## Sr2Co2ScN3 in P2/m
r2SCAN results
volume per atom: 16.3 Å³ per atom

## TiVMoSe5 in P-3
r2SCAN+rVV10 results
density: 5.85 g/cm^3
ΔE vs. competing phases: 32 meV/atom
cohesion energy: 4.69 eV atom⁻¹
DOS at E_F: 0.20 per eV per atom